monoclinic KTcO3 (No. 11) by r2SCAN → average electron effective mass 2.03 m_0
rhombohedral MnPt3Sb8(0001) slab (No. 148), 3.7 Å film by HSE06 (remark: not the ground state; doubtful) → near-Fermi-level density of states (DOS, window half-width ≈ 0.2 eV) 0.268 states/eV per atom
tetragonal BaPdInSn2(100) slab (No. 107), 9.7 Å film by PBEsol → surface energy 0.75 J/m²
HgInPSe (R3m), (11-20) surface, 12.6 Å film by HISS → calculated min. direct gap 1.666 eV